Computed values

tetragonal SrNiIrB$_2$ [I-4m2] / r2SCAN / ε$_2$ at 3 eV excluding the intraband (Drude) term 10 / ε$_2$ at 5 eV excluding the intraband (Drude) term 5.4
tetragonal LaTiRh$_2$Al [I-4m2] / r2SCAN / ε$_2$ at 3 eV excluding the intraband (Drude) term 17 / ε$_2$ at 5 eV excluding the intraband (Drude) term 8.7
hexagonal La$_3$IrAl$_3$Ge$_2$ [P-62m] / r2SCAN / ε$_2$ at 3 eV excluding the intraband (Drude) term 21 / ε$_2$ at 5 eV excluding the intraband (Drude) term 8.3
monoclinic LaRhSi [P2$_1$/c] / r2SCAN / ε$_2$ at 3 eV excluding the intraband (Drude) term 15 / ε$_2$ at 5 eV excluding the intraband (Drude) term 8.8
monoclinic Mg$_8$PdCu$_2$ [C2/m] / r2SCAN / ε$_2$ at 0.5 eV excluding the intraband (Drude) term 119 / ε$_2$ at 0.75 eV excluding the intraband (Drude) term 51 / ε$_2$ at 1 eV excluding the intraband (Drude) term 27 / ε$_2$ at 1.25 eV excluding the intraband (Drude) term 20 / ε$_2$ at 1.5 eV excluding the intraband (Drude) term 20 / ε$_2$ at 2 eV excluding the intraband (Drude) term 16
tetragonal NiRhSi$_2$ [P4mm] / r2SCAN / ε$_2$ at 3 eV excluding the intraband (Drude) term 14 / ε$_2$ at 5 eV excluding the intraband (Drude) term 13
hexagonal SmCuSn [P6$_3$/mmc] / r2SCAN / ε$_2$ at 0.5 eV excluding the intraband (Drude) term 10 / ε$_2$ at 0.75 eV excluding the intraband (Drude) term 18 / ε$_2$ at 1 eV excluding the intraband (Drude) term 53 / ε$_2$ at 1.25 eV excluding the intraband (Drude) term 27 / ε$_2$ at 1.5 eV excluding the intraband (Drude) term 25 / ε$_2$ at 2 eV excluding the intraband (Drude) term 11
orthorhombic RhIr$_5$Al$_6$ [Cmmm] / r2SCAN / ε$_2$ at 0.5 eV excluding the intraband (Drude) term 22 / ε$_2$ at 0.75 eV excluding the intraband (Drude) term 28 / ε$_2$ at 1 eV excluding the intraband (Drude) term 28 / ε$_2$ at 1.25 eV excluding the intraband (Drude) term 24 / ε$_2$ at 1.5 eV excluding the intraband (Drude) term 20 / ε$_2$ at 2 eV excluding the intraband (Drude) term 14
tetragonal Ti$_5$InSb$_2$ [I4/mcm] / r2SCAN / ε$_2$ at 3 eV excluding the intraband (Drude) term 14 / ε$_2$ at 5 eV excluding the intraband (Drude) term 9.5
orthorhombic Ca$_2$LaPt$_3$ [Cmmm] / r2SCAN / ε$_2$ at 3 eV excluding the intraband (Drude) term 8.6 / ε$_2$ at 5 eV excluding the intraband (Drude) term 7.4
monoclinic La$_3$U$_2$Tc$_4$ [C2/m] / r2SCAN / ε$_2$ at 3 eV excluding the intraband (Drude) term 20 / ε$_2$ at 5 eV excluding the intraband (Drude) term 11
RuCuZn6 [Cmmm] / r2SCAN / ε$_2$ at 0.5 eV excluding the intraband (Drude) term 64 / ε$_2$ at 0.75 eV excluding the intraband (Drude) term 51 / ε$_2$ at 1 eV excluding the intraband (Drude) term 38 / ε$_2$ at 1.25 eV excluding the intraband (Drude) term 25 / ε$_2$ at 1.5 eV excluding the intraband (Drude) term 21 / ε$_2$ at 2 eV excluding the intraband (Drude) term 16
full-Heusler Co$_2$TiGe / r2SCAN / ε$_2$ at 3 eV excluding the intraband (Drude) term 34 / ε$_2$ at 5 eV excluding the intraband (Drude) term 9.9
orthorhombic Cs$_2$NaSnSb$_2$ [Ibam] / r2SCAN+rVV10 / ε$_2$ at 0.5 eV excluding the intraband (Drude) term 0.06 / ε$_2$ at 0.75 eV excluding the intraband (Drude) term 0.15 / ε$_2$ at 1 eV excluding the intraband (Drude) term 0.26 / ε$_2$ at 1.25 eV excluding the intraband (Drude) term 2.9 / ε$_2$ at 1.5 eV excluding the intraband (Drude) term 11 / ε$_2$ at 2 eV excluding the intraband (Drude) term 6.8
orthorhombic SrPd$_3$Al$_2$ [Cmcm] / r2SCAN / ε$_2$ at 3 eV excluding the intraband (Drude) term 7.0 / ε$_2$ at 5 eV excluding the intraband (Drude) term 4.7
rhombohedral MnPt$_4$Al$_3$ [R-3m] / r2SCAN / ε$_2$ at 3 eV excluding the intraband (Drude) term 10 / ε$_2$ at 5 eV excluding the intraband (Drude) term 6.7